{"formula": "ScSnO2", "sg": "R-3m", "xc": "HSE06", "remark": "doubtful: it includes the strain energy of another functional's geometry", "E_f [eV per atom]": -2.52}
{"formula": "AlHfPd2", "sg": "P4/mmm, tetragonal", "xc": "LDA (VWN)", "DOS within ~0.4 eV of EF [states/eV per atom]": 0.634}
{"formula": "As3Cd3Ga3S2Se", "sg": "Cm, monoclinic", "xc": "r²SCAN", "E_f [eV per atom]": -0.61}
{"formula": "Mg3HgS3Te", "sg": "Pmm2", "xc": "r²SCAN", "direction-averaged hole mass mh (harmonic mean) [m₀]": 0.515}
{"formula": "AgHg2InTeSe3", "sg": "Cm", "xc": "PET-MAD-S 1.6 (machine-learned potential)", "E_f [eV per atom]": -0.36}
{"formula": "CaGeZn", "sg": "F-43m, cubic", "xc": "PET-MAD-S 1.6 (machine-learned potential)", "compression modulus [GPa]": 57}
{"formula": "Ge3Si", "sg": "Pmma, orthorhombic", "xc": "BLYP", "remark": "without LO-TO splitting", "highest-frequency Γ mode without LO–TO splitting [1/cm]": 363}
{"formula": "AuHfPt2", "sg": "P4/mmm, tetragonal", "case": "in the HfPt2Ni lattice", "xc": "r²SCAN", "avg. NN distance rNN [angstrom]": 2.764, "mean bond length between the Au site and its 12 nearest neighbours [angstrom]": 2.770}
{"formula": "AgBiF4", "sg": "I41/amd, tetragonal", "case": "under biaxial strain of +1.6% in the (001) plane", "xc": "HSE06", "V/N [A^3/atom]": 15.8}
{"formula": "In2Ga3AsP4", "sg": "Imm2", "xc": "PBEsol0+SOC", "computed min. direct gap [eV]": 2.146}
{"formula": "Bi2La3PSbY", "sg": "Pm, monoclinic", "xc": "PET-MAD-S 1.6 (machine-learned potential)", "E_f [eV per atom]": -1.42}
{"formula": "AgS2Y", "sg": "C2, monoclinic", "xc": "PET-OMAD-S (machine-learned potential)", "E_f [eV per atom]": -1.36}
{"formula": "HfP4Ti3", "sg": "Pm-3m, cubic", "xc": "r2SCAN-L", "DOS within ~0.2 eV of EF [states/eV per atom]": 0.645}
{"formula": "Sn4Se3S3", "sg": "P2/m", "xc": "rVV10", "E_f [eV per atom]": -0.43}
{"formula": "As2F2HfO6", "sg": "P-3m1, trigonal", "xc": "HSE06+D3", "computed min. direct gap [eV]": 5.904}
{"formula": "AlGa2Zr", "sg": "P4/mmm, tetragonal", "xc": "PET-MAD-S 1.6 (machine-learned potential)", "c44 [GPa]": 51.32, "polycrystalline Poisson's ratio ν (Hill average)": 0.291, "isotropic aggregate VP [km s⁻¹]": 4.524, "transverse wave speed cT in a polycrystalline solid [km s⁻¹]": 2.456, "Debye temperature from elastic wave velocities [K]": 316.6}